DFT results

hybrid DFT (HSE06) run on monoclinic ZrO2 in P21/c, Pt_Zr defect, charge +2, spin 1, about C1 symmetry, nucleus: O with 1 Pt at 1.95 Å and 3 Zr at 2.27 to 2.65 Å, 3.02 Å from the atom with the most spin (remark: a lower, rearranged state exists) finished: Fermi contact hyperfine coupling a_iso of ¹⁷O = -12.2 MHz, anisotropic ¹⁷O hyperfine coupling constant b (A∥ = a + 2b) = -21.8 MHz, oxygen-17 quadrupole coupling constant (QCC) = 6.72 MHz, asymmetry parameter η = 0.45, N↑ − N↓ in the atom's Voronoi cell = 0.273 electrons, PAW-sphere s spin population of the atom = 0.005 electrons
PBEsol on HSE06 geometries run on HfZrO4 in Pc, Y_Zr-Ga_Hf associate, polar orthorhombic phase, Hf and Zr in alternate (001) planes, charge -1, spin 1/2, about C1 symmetry, nucleus: O with 1 Hf at 2.04 Å, 1 Ga at 2.06 Å and 1 Zr at 2.19 Å, 2.58 Å from the atom with the most spin (remark: this charge is never the stable one) finished: Fermi contact hyperfine coupling a_iso of ¹⁷O = -11.1 MHz, anisotropic ¹⁷O hyperfine coupling constant b (A∥ = a + 2b) = -20.3 MHz, oxygen-17 quadrupole coupling constant (QCC) = -1.89 MHz, N↑ − N↓ in the atom's Voronoi cell = 0.130 electrons
PBEsol on HSE06 geometries run on alpha-quartz SiO2, Re_Si defect, charge +1, spin 1, about C2 symmetry, nucleus: O with 1 Si at 1.66 Å and 1 Re at 1.82 Å, 1.82 Å from the atom with the most spin, mean of 2 alike finished: Fermi contact hyperfine coupling a_iso of ¹⁷O = -1.81 MHz, anisotropic ¹⁷O hyperfine coupling constant b (A∥ = a + 2b) = 5.20 MHz, oxygen-17 quadrupole coupling constant (QCC) = -4.47 MHz, N↑ − N↓ in the atom's Voronoi cell = 0.142 electrons
hybrid DFT (HSE06) run on cubic MgO in Fm-3m, Va_Mg-N_O associate, charge -1, spin 1, about C2v symmetry, nucleus: O with 6 Mg at 2.10 to 2.11 Å, 5.93 Å from the atom with the most spin, mean of 2 alike finished: Fermi contact hyperfine coupling a_iso of ¹⁷O = -0.19 MHz, anisotropic ¹⁷O hyperfine coupling constant b (A∥ = a + 2b) = -0.20 MHz, oxygen-17 quadrupole coupling constant (QCC) = -0.15 MHz, asymmetry parameter η = 0.46, N↑ − N↓ in the atom's Voronoi cell = 0.002 electrons, l = 1 component of the spin population in the atom's PAW sphere = 0.002 electrons
PBEsol on HSE06 geometries run on alpha-Al2O3, Ir_Al defect, charge -1, spin 1/2, about C1 symmetry, nucleus: O with 4 Al at 1.80 to 2.02 Å, 4.3 Å from the atom with the most spin finished: Fermi contact hyperfine coupling a_iso of ¹⁷O = -8.63 MHz, anisotropic ¹⁷O hyperfine coupling constant b (A∥ = a + 2b) = -0.88 MHz, N↑ − N↓ in the atom's Voronoi cell = 0.006 electrons
hybrid DFT (HSE06) run on o-HfO2 in Pca21, Sc_Hf-C_O associate, charge 0, spin 1/2, on the O site with 3 Hf at a mean 2.10 Å, about C1 symmetry, nucleus: O with 1 C at 1.42 Å, 1 Sc at 2.06 Å and 1 Hf at 2.14 Å, 1.42 Å from the atom with the most spin (remark: this charge is never the stable one; the electron may be partly the host's own) finished: Fermi contact hyperfine coupling a_iso of ¹⁷O = -12.9 MHz, anisotropic ¹⁷O hyperfine coupling constant b (A∥ = a + 2b) = -19.4 MHz, oxygen-17 quadrupole coupling constant (QCC) = -7.57 MHz, asymmetry parameter η = 0.66, N↑ − N↓ in the atom's Voronoi cell = 0.114 electrons, PAW-sphere s spin population of the atom = 0.002 electrons
PBEsol on HSE06 geometries run on anatase TiO2 in I41/amd, Co_Ti defect, charge +2, spin 3/2, about C1 symmetry, nucleus: O with 3 Ti at 1.91 to 2.00 Å, 4.19 Å from the atom with the most spin (remark: a lower, rearranged state exists; another electronic state than HSE06's) finished: Fermi contact hyperfine coupling a_iso of ¹⁷O = -1.39 MHz, anisotropic ¹⁷O hyperfine coupling constant b (A∥ = a + 2b) = -2.06 MHz, oxygen-17 quadrupole coupling constant (QCC) = -0.89 MHz, N↑ − N↓ in the atom's Voronoi cell = 0.038 electrons
PBEsol on HSE06 geometries run on sinoite (Si2N2O), P_Si-B_Si associate, charge +1, spin 1/2, about C1 symmetry, nucleus: O with 1 B at 1.43 Å and 1 Si at 1.62 Å, 2.47 Å from the atom with the most spin (remark: not fully relaxed) finished: Fermi contact hyperfine coupling a_iso of ¹⁷O = -3.16 MHz, anisotropic ¹⁷O hyperfine coupling constant b (A∥ = a + 2b) = -11.4 MHz, oxygen-17 quadrupole coupling constant (QCC) = -6.07 MHz, N↑ − N↓ in the atom's Voronoi cell = 0.069 electrons
r²SCAN on HSE06 geometries run on wurtzite ZnO in P63mc, Ag on Zn's site next to a vacancy of Zn, charge -2, spin 1/2, about Cs symmetry, nucleus: O with 4 Zn at 1.95 to 1.98 Å, 4.75 Å from the atom with the most spin, mean of 2 alike (remark: rough, as it's sensitive to the k-mesh; in a test radical the isotropic part was over 25% off the all-electron value) finished: Fermi contact hyperfine coupling a_iso of ¹⁷O = -2.48 MHz, anisotropic ¹⁷O hyperfine coupling constant b (A∥ = a + 2b) = -1.79 MHz
r²SCAN on HSE06 geometries run on alpha-quartz GeO2 in P3121, Hf on Ge's site next to a vacancy of Ge, charge -1, spin 1/2, about C1 symmetry, nucleus: O with 1 O at 1.31 Å and 1 Ge at 1.85 Å, 1.31 Å from the atom with the most spin (remark: in a test radical the isotropic part was over 25% off the all-electron value) finished: Fermi contact hyperfine coupling a_iso of ¹⁷O = -42.5 MHz, anisotropic ¹⁷O hyperfine coupling constant b (A∥ = a + 2b) = -56.6 MHz
DD-PBE0 on HSE06 geometries run on bixbyite In2O3 in Ia-3, Hf on In's site next to a vacancy of In, charge -1, spin 1/2, on the In site with 6 O at a mean 2.18 Å and the In site with 6 O at a mean 2.19 Å, about C1 symmetry, nucleus: O with 4 In at 2.16 to 2.22 Å, 2.66 Å from the atom with the most spin (remark: this charge is never the stable one) finished: Fermi contact hyperfine coupling a_iso of ¹⁷O = -6.09 MHz, anisotropic ¹⁷O hyperfine coupling constant b (A∥ = a + 2b) = -10.5 MHz, N↑ − N↓ in the atom's Voronoi cell = 0.057 electrons
DD-PBE0 on HSE06 geometries run on hexagonal La2O3 in P-3m1, F on O's site next to a vacancy of O, charge -3, spin 1, on the O site with 6 La at a mean 2.73 Å and the O site with 4 La at a mean 2.39 Å, about C1 symmetry, nucleus: O with 4 La at 2.30 to 2.46 Å, 2.43 Å from the atom with the most spin (remark: the ground state is unsure) finished: Fermi contact hyperfine coupling a_iso of ¹⁷O = -1.51 MHz, anisotropic ¹⁷O hyperfine coupling constant b (A∥ = a + 2b) = 1.47 MHz, oxygen-17 quadrupole coupling constant (QCC) = -1.22 MHz, N↑ − N↓ in the atom's Voronoi cell = 0.118 electrons